First-principles data

compound  space group  case  method  remark  result
trigonal Sn2La  P-3m1, #164  -  DFT-r2SCAN  -  heat of formation -0.59 eV atom⁻¹
trigonal GeSi5C5Sn  P3m1, #156  biaxially strained by +1.6% in the (0001) plane, cell otherwise fixed  DFT-HSE06  -  density of electronic states g(E) within roughly 0.4 eV on either side of the Fermi level 0.088 states/eV per atom
monoclinic ZrHfO4  P21/m, #11  -  HSE06+BSE  -  E_B of the lowest-lying direct exciton 0.973 eV; optical gap (lowest bright exciton) 5.179 eV; refractive index at 589 nm including excitonic effects 1.856
tetragonal MoTiY2O8  I-4, #82  -  CHGNet 0.3.0+D3(BJ) (machine-learned potential)  without LO-TO splitting  highest phonon wavenumber at q = 0 (without LO–TO splitting) 815 cm^-1
Cl  Cmce  at 2 GPa  HSE06+D3  -  computed energy band gap 4.23 eV
cubic CoFe4Cr  F-43m, #216  at the lattice parameters of CrFe4Pd  PET-OMat-S (machine-learned potential)  without LO-TO splitting  highest phonon wavenumber at q = 0 (without LO–TO splitting) 391 cm^-1
tetragonal ZnCuBaAs2  I-4m2, #119  -  DFT-PBEsol  -  lowest Γ-point phonon frequency excluding acoustic modes (imaginary reported as negative) 52.65 cm^-1; 300 K lattice-scattering resistivity in the basal plane 40.60 μΩ cm; phonon-induced electrical resistivity in the c direction at 300 K 46.85 μΩ cm; λ 0.542; electron mean free path λ (300 K) 4.784 nm
ZrAgGa2  P4/mmm  at 1.5 GPa  DFT-HSE06  without LO-TO splitting  highest phonon wavenumber at q = 0 (without LO–TO splitting) 226 cm^-1
Hg2Cd2S3Se  P3m1  -  DFT-PBEsol  -  G_VRH 15.66 GPa; VRH-averaged elastic modulus E 43.08 GPa; elastic modulus C11 80.39 GPa; elastic modulus C12 50.48 GPa; elastic modulus C13 41.84 GPa; elastic modulus C33 90.51 GPa
orthorhombic Sn2MgCaO6  Imm2, #44  -  r²SCAN+D3(BJ)  -  lowest Γ-point phonon frequency excluding acoustic modes (imaginary reported as negative) 76.20 cm^-1; mean clamped-ion dielectric constant 3.840; orientationally averaged refractive index in the long-wavelength limit 1.960
tetragonal ZrSrO2Se  P4mm, #99  -  DFT-PBEsol  -  CBM effective mass 0.45 m_0
cubic W3Nb  Fm-3m, #225  -  DFT (LDA)  -  heat of formation -0.08 eV atom⁻¹
cubic Zn2Si  Fm-3m, #225  -  DFT-PBEsol  -  bulk modulus B 83 GPa
monoclinic AlYN2  P2/m, #10  -  AM05  -  computed energy band gap 0.69 eV
triclinic ZrSnSiGeO7  P1, #1  -  DFT-HSE06  -  lowest Γ-point phonon frequency excluding acoustic modes (imaginary reported as negative) 62.21 cm^-1
tetragonal InAuSc2  P4/mmm, #123  -  PET-OMat-S (machine-learned potential)  -  G_VRH 35.25 GPa; VRH-averaged elastic modulus E 92.04 GPa; elastic modulus C11 110.9 GPa; elastic modulus C12 60.48 GPa; elastic modulus C13 66.51 GPa; elastic modulus C33 101.7 GPa